Calculated properties

At the r2SCAN level, substitutional mercury on the copper site in orthorhombic SnCuYS₃ (Ama2, No. 40) (1 out of 6) shows a lattice parameter along the a axis of 10.30 angstrom, a unit-cell edge length b of 12.96 angstrom, a lattice parameter c of 4.046 angstrom, a doped-site bond distance d_avg, averaged over the 4 nearest neighbours of 2.827 angstrom and a ΔV_atom/V_atom of 1.930 %.
At the HSE06 level, substitutional zirconium on the niobium site in orthorhombic Nb₂Cs₅S₄Cl₉ (Immm, No. 71) (1 out of 4) shows a lattice parameter along the a axis of 7.422 angstrom, a unit-cell edge length b of 10.50 angstrom, a lattice parameter c of 16.69 angstrom, a doped-site bond distance d_avg, averaged over the 9 nearest neighbours of 2.678 angstrom and a ΔV_atom/V_atom of 0.642 %.
According to r2SCAN, NiCuZnAl (P4mm) has a lattice parameter along the a axis of 2.894 angstrom and a lattice parameter c of 5.802 angstrom.
According to HSE06, monoclinic ordered Cd₀.₂₅Zn₀.₇₅S₀.₇₅Se₀.₂₅ (Cm, No. 8) has a lattice parameter along the a axis of 14.70 angstrom, a unit-cell edge length b of 3.954 angstrom, a lattice parameter c of 6.876 angstrom, a ρ_calc of 4.546 g/cm³, a mean nearest-neighbour distance of 2.383 angstrom and a conventional unit-cell parameter β of 117.8 deg.
At the r2SCAN level, tetragonal GaCuTa₄ (P4/mcc, No. 124) shows a lattice parameter along the a axis of 6.262 angstrom and a lattice parameter c of 5.002 angstrom.
At the r2SCAN level, monoclinic Hg₂CdTe₃ (Pm, No. 6) shows a lattice parameter along the a axis of 8.044 angstrom, a unit-cell edge length b of 4.648 angstrom and a lattice parameter c of 11.38 angstrom.
At the r2SCAN level, substitutional bromine on the selenium site (site 1 of 4) in rhombohedral In₂Zn₃Se₆ (R3, No. 146) (1 out of 18) shows a lattice parameter along the a axis of 7.045 angstrom, a lattice parameter c of 20.18 angstrom, a doped-site bond distance d_avg, averaged over the 4 nearest neighbours of 2.937 angstrom and a ΔV_atom/V_atom of 2.066 %.
At the r2SCAN+D3(BJ) level, Ga substituting for V in MoVSe2Te2 (P-6m2) (1 in 4) shows a lattice parameter along the a axis of 3.501 angstrom, a lattice parameter c of 12.91 angstrom, a doped-site bond distance d_avg, averaged over the 6 nearest neighbours of 2.610 angstrom and a ΔV_atom/V_atom of 0.070 %.